With rev-vdW-DF2, we obtain for the neutral platinum vacancy in La4PtZn3 (space group P4/mmm, no. 123) (calculated in a cell of 32 atoms) a DOS near EF (about ±0.4 eV) of 0.939 states/eV per atom.